Simulation summary

CaCu₂SiSe₄ (I4̄2m) was studied in DFT-HSE06, where its θD from the mean sound velocity equals 207.8 K.
Within DFT-PBEsol, Y4GaAs5 (Imm2) is found to have a θD from the mean sound velocity of 110.5 K.
Within DFT-PBEsol, Ca₄YScTe₆ (C2/m) is found to have a θD from the mean sound velocity of 258.6 K.
In the lab, NiO (NaCl structure, Fm-3m) shows a Debye temperature of 595 K (calorimetric). Within DFT-PBEsol, nickel(II) oxide (P4₂/mmc) is found to have a θD from the mean sound velocity of 466.1 K.
Within PET-OMat-S (machine-learned potential), ordered Mg₀.₂Cd₀.₈S (Imm2) is found to have a θD from the mean sound velocity of 238.9 K.
Li₂Ge₄Sb₅As (Cm) was studied in DFT-PBEsol, where its θD from the mean sound velocity equals 193.2 K.
Within PET-OMat-S (machine-learned potential), Na₂Mg₂SbP (P4mm) (m/n superlattice, m = 1, n = 1) is found to have a θD from the mean sound velocity of 294.8 K.
InGa3P3Sb (Pm) was studied in DFT-PBEsol, where its θD from the mean sound velocity equals 324.0 K.
In₅Ga₂Sb₇ (R3m) was studied in DFT-PBEsol, where its θD from the mean sound velocity equals 205.5 K.
As measured, K (Im-3m) has a Debye temperature of 100 K. hcp K (P63/mmc) was studied in DFT-PBEsol, where its θD from the mean sound velocity equals 99.85 K.
Within DFT-PBEsol, FrLiHgS₂ (I4̄m2) is found to have a θD from the mean sound velocity of 181.9 K.
TiAg2 (P6/mmm) was studied in DFT-r2SCAN, where its θD from the mean sound velocity equals 279.1 K.
Within DFT-r2SCAN, V₂WIn (P4/mmm) is found to have a θD from the mean sound velocity of 371.2 K.
Within PET-OMat-S (machine-learned potential), La2SnSi3Sb2 (Fmmm) is found to have a θD from the mean sound velocity of 238.3 K.
Within DFT-PBEsol, Ti6Mn3TlSn2 (Cmmm) is found to have a θD from the mean sound velocity of 306.1 K.
LaYH₄ (P4/mmm) (m/n superlattice, m = 1, n = 1) was studied in HISS, where its θD from the mean sound velocity equals 456.6 K.
Mg₄SnSiO₈ (P3m1) was studied in DFT-PBEsol, where its θD from the mean sound velocity equals 469.5 K.
Within DFT-PBEsol, Ge5SnN8 (R-3m) is found to have a θD from the mean sound velocity of 712.7 K.
Zr₂CuGe (P4/mmm) was studied in DFT-PBEsol, where its θD from the mean sound velocity equals 272.2 K.
Ca₃BiBrCl₂ (P4/mmm) was studied in DFT-PBEsol, where its θD from the mean sound velocity equals 249.1 K.
Within rev-vdW-DF2, CsK₂LiCl₄ (Cmmm) is found to have a θD from the mean sound velocity of 206.7 K.
Within PET-OMat-S (machine-learned potential), K₂NaBr₃ (Immm) is found to have a θD from the mean sound velocity of 174.1 K.
Ba₃PbSbSe₂Br (Immm) was studied in PET-OMAD-S (machine-learned potential), where its θD from the mean sound velocity equals 162.7 K.
Within SevenNet-l3i5 (machine-learned potential), InGaSe2 (Cc) is found to have a θD from the mean sound velocity of 152.4 K.
VPd₂Au (P4/mmm) was studied in DFT-PBEsol, where its θD from the mean sound velocity equals 308.9 K.
Within DFT-PBEsol, Hf₃Ni₆Zn₂Ga (Immm) is found to have a θD from the mean sound velocity of 296.4 K.
Within DFT-PBEsol, TaTi₃Mo₄ (Pmmm) is found to have a θD from the mean sound velocity of 263.0 K.
Within DFT-PBEsol, InNiSb (F-43m) is found to have a θD from the mean sound velocity of 262.6 K.
Within DFT-PBEsol, TiSi₂C₃ (I4̄m2) is found to have a θD from the mean sound velocity of 723.1 K.
ordered InCl₀.₄Br₀.₆ (C2/m) was studied in PET-MAD-S 1.6 (machine-learned potential), where its θD from the mean sound velocity equals 108.5 K.
LaTeF (P-6m2) was studied in DFT-PBEsol, where its θD from the mean sound velocity equals 284.4 K.
SrInGeH (P3m1) was studied in HISS, where its θD from the mean sound velocity equals 305.0 K.